Calculated properties

## MgCoSnF6 (P312)
r²SCAN+U results
ΔH$_f$: -2.8 eV/atom

## Tl$_2$PbCl$_2$F$_2$ (I4/mmm, #139)
r²SCAN+rVV10 results
ΔH$_f$: -1.7 eV/atom

## FeInGaF$_6$ (C2, #5)
r²SCAN+U results
ΔH$_f$: -2.5 eV/atom

## Ti$_3$Ni$_3$PdAs$_4$ (Pm, #6)
r2SCAN meta-GGA results
ΔH$_f$: -0.7 eV/atom

## Y$_2$FeNi$_9$ (Cmmm, #65)
r2SCAN meta-GGA results
ΔH$_f$: -0.3 eV/atom

## Nb$_4$NiRh$_4$ (I4/mmm, #139)
r2SCAN meta-GGA results
ΔH$_f$: -0.4 eV/atom

## SrY$_2$Sn$_9$ (P4/mmm, #123)
r2SCAN meta-GGA results
ΔH$_f$: -0.4 eV/atom

## Cr4OF11 (P2)
r²SCAN+U results
ΔH$_f$: -2.9 eV/atom

## LaInSn2 (P4/mmm)
r2SCAN meta-GGA results
ΔH$_f$: -0.6 eV/atom

## NaMnSeS (Pmmn, #59)
r2SCAN meta-GGA results
ΔH$_f$: -1.1 eV/atom

## CuMg$_{30}$ZnO$_{32}$ (P4/mmm, #123)
r2SCAN meta-GGA results
ΔH$_f$: -2.9 eV/atom

## LaCu2As2 (P4/nmm)
r2SCAN meta-GGA results
ΔH$_f$: -0.7 eV/atom

## Cs$_3$Sc$_3$SnS$_8$ (R$\bar{3}$m, #166)
r²SCAN+rVV10 results
ΔH$_f$: -1.7 eV/atom

## Y$_2$Pd$_4$Ga$_3$ (Cmce, #64)
r2SCAN meta-GGA results
ΔH$_f$: -0.9 eV/atom

## SrY$_4$Se$_5$ (C2/m, #12)
r²SCAN+rVV10 results
ΔH$_f$: -2.1 eV/atom

## Y$_6$GaP$_2$Se$_3$ (C2/m, #12)
r2SCAN meta-GGA results
ΔH$_f$: -1.8 eV/atom